Cu3Pd13S7 (R3m)
functional: r2SCAN
ΔEf: -0.3 eV atom⁻¹

Hf₆Rh₇Al₁₆ (Fm3̄m)
functional: r2SCAN
ΔEf: -0.9 eV atom⁻¹

Y₆SeS₅ (C2/m)
functional: r2SCAN
ΔEf: -2.2 eV atom⁻¹

TaNbWMo (F4̄3m)
functional: r2SCAN
ΔEf: -0.1 eV atom⁻¹

OsSeS (P21/c)
functional: r2SCAN
ΔEf: -0.4 eV atom⁻¹

Sc₆Mg₂CN (Fm3̄m)
functional: r2SCAN
ΔEf: -0.7 eV atom⁻¹

ammonium bromide (NH₄Br) (P4̄3m)
functional: r2SCAN+rVV10
ΔEf: -0.6 eV atom⁻¹
expt.: NH4Br (solid, Pm-3m): formation enthalpy = -270.3 kJ/mol (298 K)

BaNpCl₆ (R3̄)
functional: r2SCAN+rVV10
ΔEf: -2.5 eV atom⁻¹

CsRbCdSn (P2₁/m)
functional: r2SCAN
ΔEf: -0.3 eV atom⁻¹

La₃Ga (P2₁/m)
functional: r2SCAN
ΔEf: -0.3 eV atom⁻¹

Cs₂KTlCl₄ (P2/m)
functional: r2SCAN+rVV10
ΔEf: -2.0 eV atom⁻¹

Sc3CoZn (Fmmm)
functional: r2SCAN
ΔEf: -0.2 eV atom⁻¹

Ru₂AuZn₉ (P4/mmm)
functional: r2SCAN
ΔEf: -0.1 eV atom⁻¹

Au₃SnSb (P2₁/m)
functional: r2SCAN+rVV10
ΔEf: 0.0 eV atom⁻¹

NbSbF₁₀ (P1̄)
functional: r2SCAN+rVV10
ΔEf: -2.9 eV atom⁻¹

TlCdAsCl₆ (P312)
functional: r2SCAN+rVV10
ΔEf: -1.1 eV atom⁻¹

ErFe₆Sn₆ (Cmcm)
functional: r2SCAN
ΔEf: -0.1 eV atom⁻¹

La₃Ga₄ (Immm)
functional: r2SCAN
ΔEf: -0.7 eV atom⁻¹

Y₃ZnGa₂ (P4/mmm)
functional: r2SCAN
ΔEf: -0.6 eV atom⁻¹

ScZn4Ga (P6/mmm)
functional: r2SCAN
ΔEf: -0.2 eV atom⁻¹

Mg₃Au₄ (R3̄)
functional: r2SCAN
ΔEf: -0.5 eV atom⁻¹

HgNb₂Te₄ (P3m1)
functional: r2SCAN+rVV10
ΔEf: -0.4 eV atom⁻¹

U₃Bi₄ (I4̄3d)
functional: r2SCAN+rVV10
ΔEf: -0.3 eV atom⁻¹
expt.: formation enthalpy = -267 kJ/mol (298 K)

europium polonide (EuPo) (Fm3̄m)
functional: r2SCAN+rVV10
ΔEf: -1.7 eV atom⁻¹

Y₂Ag₄Al₃ (Fmmm)
functional: r2SCAN
ΔEf: -0.4 eV atom⁻¹

LaNiSb₂ (P4/nmm)
functional: r2SCAN
ΔEf: -0.9 eV atom⁻¹

Hf₂ZrFe₃ (P4/mmm)
functional: r2SCAN
ΔEf: -0.1 eV atom⁻¹

Fr₄TlF₅ (I4)
functional: r2SCAN
ΔEf: -2.6 eV atom⁻¹

Li2MgHgF8 (Cmmm)
functional: r2SCAN
ΔEf: -2.4 eV atom⁻¹

C₁₇H₁₃NO₄Ti (P2₁)
functional: r2SCAN+rVV10
ΔEf: -0.3 eV atom⁻¹

La₂CdO₄ (C2/m)
functional: r2SCAN
ΔEf: -2.9 eV atom⁻¹

Sn₄(PO₄)₃ (R3c)
functional: r2SCAN
ΔEf: -1.9 eV atom⁻¹